| compound | symmetry | functional | remark | bulk elastic modulus [GPa] | observed |
|---|---|---|---|---|---|
| Ti4GaGeN2 | P-6m2 | DFT-PBEsol | - | 178 | - |
| Sc2NbZn | #123 | SevenNet-l3i5 (machine-learned potential) | - | 79 | - |
| Ca4Ir2Rh2AlGa | #5 | PET-MAD-S 1.6 (machine-learned potential) | - | 86 | - |
| Pd2Sn4Sb | R-3m | DFT-PBEsol | - | 81 | - |
| Sr4Cu4Sc3AlN4 | #107 | SevenNet-0 (machine-learned potential) | - | 62 | - |
| NbWSe4 | #51 | r²SCAN+D3(BJ) | - | 51 | - |
| Mn5Te6 | #148 | DFT (r2SCAN) | doubtful: it relaxed to a cell whose proportions differ from the given one's by over 8% | 50 | - |
| TiC2O6 | #14 | DFT-PBEsol | - | 30 | - |
| Ca2Ag2Al5Ga | #38 | PET-MAD-S 1.6 (machine-learned potential) | - | 67 | - |
| Hf2PtAu | P21/m | PET-OMAD-S (machine-learned potential) | - | 163 | - |
| Ta4GaC3 | #194 | hybrid DFT (HSE06) | - | 259 | - |
| Sr4MgIn3 | #166 | DFT (r2SCAN) | - | 28 | - |
| Cs2AlH3F2 | Amm2 | hybrid DFT (HSE06) | - | 23 | - |
| Sr2FeAuO6 | R-3 | MACE-MPA-0 (machine-learned potential) | not the ground state | 128 | - |
| ZnInPS | #160 | PET-MAD-S 1.6 (machine-learned potential) | - | 66 | - |
| La4SeS3 | #221 | PET-OMat-S (machine-learned potential) | - | 79 | - |
| Ni2In2Bi | P3m1 | DFT-PBEsol | - | 87 | - |
| WNiIrCo | #40 | DFT (r2SCAN) | doubtful | 291 | - |
| Sc6Se2S3 | #12 | DFT-PBEsol | - | 88 | - |
| In5P4Sb | #8 | DFT-PBEsol | - | 60 | - |
| Mn2Au10AlIn | I4/mmm | MACE-MPA-0 (machine-learned potential) | - | 98 | - |
| Pt3ZnPb2 | #63 | SevenNet-l3i5 (machine-learned potential) | doubtful: it relaxed to a cell whose proportions differ from the given one's by over 8% | 94 | - |
| Sb2Te3 | Fdd2 | DFT-PBEsol | - | 24 | Sb2Te3 (R-3m): bulk modulus = 44.8 GPa (single crystal) |
| MnCo4Ru | Amm2 | SevenNet-l3i5 (machine-learned potential) | - | 105 | - |
| CrPd3Cu3 | #176 | PET-OMat-S (machine-learned potential) | not the ground state | 141 | - |
| Sc4NiPt3Pd4Zn2Cd2 | #42 | MACE-MPA-0 (machine-learned potential) | - | 127 | - |
| Ba6Mg6As5PH6 | P31m | PET-MAD-S 1.6 (machine-learned potential) | - | 39 | - |
| Ti8CoNi3 | #12 | EAM (force field) | - | 118 | - |
| Y2Pd6Sb3 | #189 | DFT-PBEsol | - | 111 | - |
| Sr2Ag3ZnAl4 | P-4m2 | DFT-PBEsol | - | 65 | - |
| Y4Ir3Au | P4/mmm | PET-MAD-S 1.6 (machine-learned potential) | - | 110 | - |
| MgCd3S2Te2 | #8 | DFT (r2SCAN) | - | 48 | - |